According to r²SCAN-D4/SMD//B3LYP-D4 with 12 explicit outer waters, the deprotonation of [NbOF3(H2O)2] to [NbOF3(OH)(H2O)]⁻ and H⁺ in aqueous solution (remark: the same calculation in ωB97M-V/SMD missed its lab check; the method's mean absolute error on like measurements is 2.6 log units) has an acidity constant pK_a at 25 °C of 1.5.
At the ωB97M-V/SMD//B3LYP-D4 with 12 explicit outer waters plus a DLPNO-CCSD(T) correction found without them level, the reaction [Cd(H2O)7]²⁺ ⇌ [Cd(OH)(H2O)5]⁺ + H2O + H⁺ in aqueous solution (remark: the same calculation in ωB97M-V/SMD missed its lab check; the method's mean absolute error on like measurements is 1.9 log units) shows an acidity constant pK_a at 25 °C of 7.0.
At the r²SCAN-D4/SMD//B3LYP-D4 with no outer waters and a literature proton hydration energy level, the deprotonation of aqueous [In(NH3)2(H2O)4]³⁺ to give [In(NH3)2(OH)(H2O)3]²⁺ and H⁺ (remark: the same calculation in ωB97M-V/SMD missed its lab check; the method's mean absolute error on like measurements is 4.0 log units) shows an acidity constant pK_a at 25 °C of 1.1.
According to LC-ωPBE-D3(BJ)/SMD//B3LYP-D4 with no outer waters and a literature proton hydration energy, the deprotonation of [Ga(C6H5O7)(H2O)3] to [Ga(C6H5O7)(OH)(H2O)2]⁻ and H⁺ in aqueous solution (ligand, in any protonation state: citrate) (remark: the same calculation in ωB97M-V/SMD missed its lab check; the method's mean absolute error on like measurements is 4.1 log units) has an acidity constant pK_a at 25 °C of 4.5.
At the ωB97M-V/SMD//B3LYP-D4 with 12 explicit outer waters level, the aqueous protolytic equilibrium [In(C2H3O2)(H2O)5]²⁺ ⇄ [In(C2H3O2)(OH)(H2O)4]⁺ + H⁺ (ligand, in any protonation state: acetate) (remark: this method missed its lab check; the method's mean absolute error on like measurements is 1.6 log units) shows an acidity constant pK_a at 25 °C of 3.4 and a ΔG°_rxn(25 °C) of 19.4 kJ/mol.
According to LC-ωPBE-D3(BJ)/SMD//B3LYP-D4 with no outer waters and a literature proton hydration energy, the dissociation step [Ti(OH)2(H2O)4]⁺ = [Ti(OH)3(H2O)3] + H⁺ (aqueous) (remark: the same calculation in ωB97M-V/SMD missed its lab check; the method's mean absolute error on like measurements is 4.1 log units) has an acidity constant pK_a at 25 °C of 10.1.
At the PBE0-D3(BJ)/SMD//B3LYP-D4 with 12 explicit outer waters level, the aqueous protolytic equilibrium [CoF(H2O)5]²⁺ ⇄ [CoF(OH)(H2O)4]⁺ + H⁺ (remark: the same calculation in ωB97M-V/SMD missed its lab check; the method's mean absolute error on like measurements is 2.2 log units) shows an acidity constant pK_a at 25 °C of 2.6.
At the PBE0-D3(BJ)/SMD//B3LYP-D4 with no outer waters and a literature proton hydration energy level, the aqueous equilibrium [WOF4(OH)]⁻ ⇌ [WO2F4]²⁻ + H⁺ (remark: the same calculation in ωB97M-V/SMD missed its lab check; the method's mean absolute error on like measurements is 4.1 log units) shows an acidity constant pK_a at 25 °C of 4.0.